Simulation summary

Task: estimate the MACE-MPA-0 (machine-learned potential) result for monoclinic Rh$_3$Ru$_3$Ta$_2$ [Pm, #6].
Answer: polycrystalline shear modulus in the Voigt-Reuss-Hill approximation 122.3 GPa, Hill-averaged Young's modulus 323.2 GPa, highest phonon frequency at q = 0 for the cell used in the calculation 231.7 cm^-1, mixing energy relative to TaRh$_3$ and TaRu$_3$ in the P63/mmc structure -6.517 meV per atom, isotropic Poisson ratio (VRH) 0.321 and longitudinal wave speed c$_L$ in a polycrystal 5.836 km s⁻¹

Q: What does LDA give for trigonal Pb$_2$Ti$_6$O [P$\bar{3}$m1, #164] (remark: doubtful: it includes the strain energy of another functional's geometry)?
A: The formation enthalpy is -0.86 eV atom⁻¹.

Q: What does r2SCAN+SOC give for the (110) surface of Co5Pd [P4/mmm] (3.6 Å film)?
A: The DOS near E$_F$ (about ±0.2 eV) is 0.837 states/eV per atom, the largest on-site spin moment is 2.022 Bohr magnetons and the largest orbital moment magnitude on any atom is 0.076 Bohr magnetons.

Task: estimate the BLYP result for the (11-20) surface of ZrCrAlC [P-6m2] (4.6 Å film).
Answer: net magnetic moment μ 0.00 μ_B/atom

Q: What does GGA-PBEsol give for cubic TiSnSr$_2$O$_6$ [Fm$\bar{3}$m, #225]?
A: The formation enthalpy is -2.80 eV atom⁻¹.

Task: estimate the r²SCAN result for W substituting for Ta (site 2 of 2) in TaSi2C3 [Cm] (1 in 6).
Answer: a 12.04 Å, b-axis lattice constant 3.165 Å, unit-cell parameter c 7.649 Å, ⟨d⟩ from the doped site to its 4 NNs 2.056 Å and lattice volume change on a per-atom basis -0.653 %

Q: What does BEEF-vdW give for Vac$_{Ti}^{0}$ in tetragonal Pd$_2$TiSc [P4/mmm, #123] (32-atom host supercell, chemical potentials taken from the elemental phases) (remark: doubtful: it includes the strain energy of another functional's geometry)?
A: The defect formation enthalpy ΔH$_f$ is 1.11 eV.

Task: estimate the r²SCAN result for the (11-20) surface of CrWCN [P3m1] (4.2 Å film).
Answer: DOS near E$_F$ (about ±0.2 eV) 0.558 states/eV per atom, spin polarization around the Fermi energy -9.17 % and largest on-site spin moment 1.557 Bohr magnetons

Q: What does r²SCAN give for the (101) surface of MoGeSi [P4/nmm] (12.4 Å film)?
A: The DOS near E$_F$ (about ±0.2 eV) is 0.353 states/eV per atom.

Q: What does r2SCAN+SOC give for tetragonal Zn$_2$Sr$_3$Ba(110) [P4mm, #99] (11.1-Å-thick slab) (remark: doubtful)?
A: The DOS near E$_F$ (about ±0.2 eV) is 1.042 states/eV per atom.

Q: What does r²SCAN give for monoclinic Au$_2$Ir$_2$RhRu$_3$Mg$_8$ [Pm, #6]?
A: The average volume per atom is 15.2 Å3/atom.

Q: What does GGA-PBEsol give for cubic InAgCa$_2$(110) [Fm$\bar{3}$m, #225] (7.9-Å-thick slab)?
A: The average nearest-neighbor distance ⟨d$_{NN}$⟩ is 3.140 Å, the distance between the top and bottom atomic planes of the slab is 5.320 Å and the minimum interatomic distance is 2.982 Å.